First-principles data

| formula | symmetry | theory | result |
|---|---|---|---|
| ordered Ba0.5Sr0.5In2 | #44 | DFT-r2SCAN | real part of the dielectric function at 633 nm 7.6; imaginary part of the dielectric function at 633 nm 35 |
| Br6RbThTl | #163 | r2SCAN+rVV10 | ⟨V_Bader⟩(Rb) 29.6 Å^3; ⟨V_Bader⟩(Tl) 34.0 Å^3; ⟨V_Bader⟩(Th) 21.3 Å^3; ⟨V_Bader⟩(Br) 43.1 Å^3 |
| MoSb2Se | #14 | DFT-r2SCAN | elastic modulus c46 -4.8 GPa |
| RaTe3 | #113 | r2SCAN+rVV10 | hole effective mass mh* in the (001) plane 1.6 m_0; hole effective mass along the c axis 2.8 m_0 |
| AgAlCl6Cs2 | #164 | r2SCAN+rVV10 | ⟨V_Bader⟩(Cs) 37.7 Å^3; ⟨V_Bader⟩(Ag) 19.2 Å^3; ⟨V_Bader⟩(Al) 4.2 Å^3; ⟨V_Bader⟩(Cl) 30.0 Å^3 |
| Ag2In2LaMg2 | #166 | DFT-r2SCAN | electric field gradient Vzz at La 0.24 ×10²¹ V/m²; EFG asymmetry parameter η at the La site 0.00; absolute value of eQV_zz/h at the lanthanum nucleus 1.21 MHz; highest ν_NQR(La) 0.259 MHz; electric field gradient Vzz at Mg 0.27 ×10²¹ V/m²; EFG asymmetry parameter η at the Mg site 0.00 |
| PPdY | #11 | DFT-HSE06 | calculated band gap Eg 0.00 eV |
| ordered MnTe0.5Se1.5 | #164 | r2SCAN+rVV10 | 4p orbital population per Se atom (occupied states) 4.5; occupied Se 4p band center relative to the Fermi level -3.25 eV |
| ScRhZn | Cmcm | DFT-r2SCAN | electric field gradient Vzz at Sc 2.78 ×10²¹ V/m²; EFG asymmetry parameter η at the Sc site 0.15; absolute value of eQV_zz/h at the scandium nucleus 14.8 MHz; highest ν_NQR(Sc) 3.16 MHz; electric field gradient Vzz at Rh 6.68 ×10²¹ V/m²; EFG asymmetry parameter η at the Rh site 0.60 |
| AuSeSn4Te2 | #10 | r2SCAN+rVV10 | color coordinate L* 86; CIELAB a* (+ red, − green) -1; b* 0.00; CIELAB chroma C* 1 |
| PtZn2Ga8 | C2/m | DFT-r2SCAN | electric field gradient Vzz at Zn 6.85 ×10²¹ V/m²; EFG asymmetry parameter η at the Zn site 0.24; absolute value of eQV_zz/h at the zinc nucleus 20.2 MHz; highest ν_NQR(Zn) 5.99 MHz |
| Br8Na6Ti | #166 | r2SCAN+U+rVV10 | energy separation between the spin-up and spin-down valence band maxima 2.36 eV; E_CBM(opposite spin) − E_CBM 0.56 eV |
| Sc6AsP2S3 | C2/m | DFT-r2SCAN | shortest Sc–P bond length 2.60 Å; shortest Sc–S bond length 2.64 Å; shortest Sc–As bond length 2.66 Å |
| Cl6Rb2Ta | #139 | r2SCAN+rVV10 | shortest Ta–Cl bond length 2.37 Å; shortest Rb–Cl bond length 3.48 Å |
| Br6Rb2Tc | #225 | r2SCAN+rVV10 | 4p orbital population per Rb atom (occupied states) 6.0; centre of gravity of the occupied Rb 4p states with respect to the top of the valence band -9.36 eV; 4d orbital population per Tc atom (occupied states) 5.3; centre of gravity of the occupied Tc 4d states with respect to the top of the valence band -2.64 eV; 4p orbital population per Br atom (occupied states) 5.4; centre of gravity of the occupied Br 4p states with respect to the top of the valence band -1.64 eV |
| Fe3O24P6SbV2 | #146 | r2SCAN+U | E_hull 65 meV per atom; theoretical density 3.61 g/cm3; SOC-corrected formation energy -2.245 eV per atom |
| Se2Y3 | #166 | r2SCAN+rVV10 | cell volume per atom 26.2 A^3/atom |
| Ag3BaSn | #74 | DFT-r2SCAN | interband imaginary permittivity ε″ at 0.5 eV 27; interband imaginary permittivity ε″ at 0.75 eV 34; interband imaginary permittivity ε″ at 1 eV 38; interband imaginary permittivity ε″ at 1.25 eV 26; interband imaginary permittivity ε″ at 1.5 eV 19; interband imaginary permittivity ε″ at 2 eV 12 |
| Cu3Se2F2 | P21/c | DFT-r2SCAN | formation energy -0.79 eV per atom |
| Mg2Pd3Sc3 | #193 | DFT-r2SCAN | interband imaginary permittivity ε″ at 0.5 eV 77; interband imaginary permittivity ε″ at 0.75 eV 75; interband imaginary permittivity ε″ at 1 eV 50; interband imaginary permittivity ε″ at 1.25 eV 34; interband imaginary permittivity ε″ at 1.5 eV 24; interband imaginary permittivity ε″ at 2 eV 14 |
| Al4Au3La2Rh | #115 | DFT-r2SCAN | color coordinate L* 77; CIELAB a* (+ red, − green) 0.00; b* 0.00; CIELAB chroma C* 0.00 |
| BaGe2Pt2 | #139 | DFT-r2SCAN | calculated band gap Eg 0.00 eV |
| La8SiZn2 | #12 | DFT-r2SCAN | elastic modulus c46 -1.9 GPa |
| MnAlIrO6 | P-31c | r2SCAN+U | bulk elastic modulus 164 GPa |